[HSE06] Tl2HgSnS4 [I-42m]: calculated smallest direct gap = 1.50 eV
[HSE06] Ba₃SnI₂ [C2/m, #12]: calculated smallest direct gap = 0.55 eV
[r2SCAN+U] Cs₅K₂Fe₂F₁₁ [I4mm, #107]: calculated smallest direct gap = 2.94 eV
[r2SCAN+rVV10] Ge₂RuI₆ [C2/m, #12]: calculated smallest direct gap = 0.66 eV
[HSE06] Li₂MgZnP₂ [R3m, #160]: calculated smallest direct gap = 2.51 eV, theoretical density = 2.73 g/cm³, signed distance to the hull of all other phases (positive above) = 13 meV per atom
[r²SCAN] CsBaAlF₆ [R3̄m, #166]: calculated smallest direct gap = 8.52 eV
[HSE06] AgCoCl₃ [R32, #155]: calculated smallest direct gap = 3.12 eV
[HSE06] SrCaSn [F4̄3m, #216]: calculated smallest direct gap = 1.04 eV
[HSEsol] HgGa₂Se₄ [I4̄2m, #121]: calculated smallest direct gap = 1.60 eV, theoretical density = 6.24 g/cm³, signed distance to the hull of all other phases (positive above) = 13 meV per atom [lab value: HgGa2Se4 (defect chalcopyrite, I-4): density = 6.18 g/cm³; HgGa2Se4 (thiogallate, I-4): smallest direct gap = 1.95 eV (300 K, optical)]
[HSE06] BaBeSi₂Te₆ [P1, #1]: calculated smallest direct gap = 2.07 eV
[PBE] Mn2F5 [P-1]: calculated smallest direct gap = 0.27 eV
[r2SCAN+U] VO2(M1) [P21/c]: calculated smallest direct gap = 0.62 eV
[r²SCAN] Ca₂RuO₄ [Pbca, #61]: calculated smallest direct gap = 0.60 eV
[r2SCAN+U+rVV10] CrVTeBr₃ [Ima2, #46]: calculated smallest direct gap = 0.99 eV
[HSE06] BeHF [P4̄, #81]: calculated smallest direct gap = 7.90 eV
[HSE06] Li₂MgF₄ [P4₁22, #91]: calculated smallest direct gap = 10.12 eV
[HSE06] K₂S₂O₇ [Imm2, #44]: calculated smallest direct gap = 6.84 eV, theoretical density = 2.19 g/cm³, signed distance to the hull of all other phases (positive above) = 55 meV per atom [lab value: K2S2O7 (monoclinic, C2/c): density = 2.512 g/cm³]
[r²SCAN] K₈Cu₃O₈ [P1̄, #2]: calculated smallest direct gap = 0.56 eV
[HSE06] Be₃H₄Cl₂ [P1, #1]: calculated smallest direct gap = 6.21 eV, theoretical density = 1.41 g/cm³
[HSE06] Na₂PtH₄ [P4/mmm, #123]: calculated smallest direct gap = 0.95 eV, theoretical density = 4.52 g/cm³, signed distance to the hull of all other phases (positive above) = 5 meV per atom
[HSE06] CsMg₂Zn₂P₃ [Pmmm, #47]: calculated smallest direct gap = 1.80 eV
[HSE06] Lu2MoO6 [I-42m]: calculated smallest direct gap = 5.11 eV
[HSE06] Hg₂CdF₆ [P6̄2m, #189]: calculated smallest direct gap = 3.31 eV
[HSEsol] RbCu₄Br₅ [F4̄3m, #216]: calculated smallest direct gap = 1.96 eV, theoretical density = 4.60 g/cm³, signed distance to the hull of all other phases (positive above) = 124 meV per atom